First-principles data

Formula, System, Method, Average bond length for the stretching mode [Å]
alpha-cristobalite SiO₂ (101) surface carrying 4.9 × 10¹⁴ single silanols/cm², "band of the O-H stretch of weakly hydrogen-bonded OH bonded to Si (the lower in wavenumber of 2 such; one mode per cell) at the reacting site before the step O-H* + Hf(OEt)4 → O-Hf(OEt)3* + EtOH, in-plane cell area of 1.6 nm²", GGA-PBEsol, 0.984